{"formula": "fluorinated (-111) surface of monoclinic HfO2 with 18.3 F atoms per nm²", "case": "top Hf atom (originally bonded to 6 F; already out on the surface, 6.3 Å from its lattice site) carrying 2 CF3COO (the surface has 2 F fewer), restructured surface, 1.31 nm² supercell", "xc": "r2SCAN+rVV10", "remark": "the surface has many rebuilt forms, and lower ones may exist; the surface is metastable, as it has a lower form", "net Bader charge on the Hf atom [e]": 2.87, "net Bader charge of all ligands [e]": -1.42, "Δz(Hf), outward positive [Å]": -0.46, "d_min(Hf–surface) [Å]": 2.08, "residual coordination number of the Hf atom to the surface": 2}
{"formula": "InAlP2", "sg": "P-4m2", "case": "Hf atom occupying an Al lattice site (HfAl)", "xc": "r²SCAN", "Bader charge on Hf for defect charge state q = +1 [e]": 1.95}